Simulation summary

PBE run on orthorhombic Ag3PS4(100) (Pmn2_1, orthorhombic), slab thickness = 7.5 Å finished: electron affinity (EA) = 3.60 eV
PBEsol run on MgS, (001) thin film, slab thickness of about 10 Å finished: electron affinity (EA) = 2.70 eV
PBE+D3(BJ) run on alpha-GaTe, freestanding sheet, 2-layer slab finished: electron affinity (EA) = 3.91 eV
LDA run on wurtzite MgTe(10-10), slab thickness = 11.9 Å finished: electron affinity (EA) = 3.58 eV
r2SCAN+rVV10 run on SnO (Pmn21), sheet, 1 layer finished: electron affinity (EA) = 2.84 eV [measured: SnO (P4/nmm): electron affinity 3.8 eV (printed film about 4 nm thick, UPS)]
PBE+D3(BJ) run on BiSbTe3, freestanding sheet finished: electron affinity (EA) = 4.40 eV
PBE+D3(BJ) run on rhombohedral PbBaH6(11-20) (R-3m, rhombohedral), slab thickness = 10.9 Å finished: electron affinity (EA) = 4.38 eV
rSCAN run on AlAs, (110) thin film, approx. thickness 12 Å, P instead of the outermost As finished: electron affinity (EA) = 4.33 eV
PBEsol run on B1 KF(001), slab thickness = 10.8 Å finished: electron affinity (EA) = 0.76 eV
PBE run on rhombohedral CoMnV2Sb2(11-20) (R3m, rhombohedral), slab thickness = 8.3 Å (remark: doubtful) finished: electron affinity (EA) = 4.24 eV
PBEsol run on rhombohedral Ga5PAs2Sb2(11-20) (R3m, rhombohedral), slab thickness = 4.1 Å finished: electron affinity (EA) = 3.80 eV
PBEsol+D3 run on distorted antiperovskite Ca3NAs(001), slab thickness = 6.6 Å finished: electron affinity (EA) = 0.41 eV
PBE+D3 run on monoclinic Hg3O2Cl2(010) (P2_1/c, monoclinic), slab thickness = 10.6 Å (remark: doubtful: the cells may differ in a second way, such as a distortion that only some of them made, so their differences needn't come from the stated change) finished: electron affinity (EA) = 5.20 eV
PBE run on hexagonal Hf3As2S3(10-10) (P-62m, hexagonal), slab thickness = 6.2 Å finished: electron affinity (EA) = 3.54 eV
PBE+D3(BJ) run on rhombohedral MoS2, freestanding sheet, 3-layer slab (remark: doubtful) finished: electron affinity (EA) = 4.16 eV [measured: MoS2 (P63/mmc): electron affinity 4 eV]
PBEsol run on monoclinic ZrHfO4(010) (P2_1/m, monoclinic), slab thickness = 5.4 Å finished: electron affinity (EA) = 2.79 eV
rev-vdW-DF2 run on 1T-HfS2, freestanding sheet, 4-layer slab finished: electron affinity (EA) = 5.42 eV
PBE+D3(BJ) run on rhombohedral BiP(11-20) (R3m, rhombohedral), slab thickness = 6.1 Å finished: electron affinity (EA) = 4.03 eV
r²SCAN run on In2TeSe (P3m1), sheet, 3 layers (remark: doubtful) finished: electron affinity (EA) = 4.55 eV
LDA run on monoclinic SnSSe (C2/m, monoclinic), freestanding sheet, 2-layer slab finished: electron affinity (EA) = 5.50 eV
PBE run on orthorhombic CdSb(010) (Pbca, orthorhombic), slab thickness = 8.3 Å finished: electron affinity (EA) = 3.78 eV
optB88-vdW run on orthorhombic MgGeO2(001) (Pnma, orthorhombic), slab thickness = 10.1 Å finished: electron affinity (EA) = 3.85 eV
PBE run on rhombohedral CaSrSTe(11-20) (R3m, rhombohedral), slab thickness = 8.8 Å finished: electron affinity (EA) = 2.37 eV
LDA run on monoclinic Ge5STe4(010) (Cm, monoclinic), slab thickness = 8.3 Å finished: electron affinity (EA) = 4.20 eV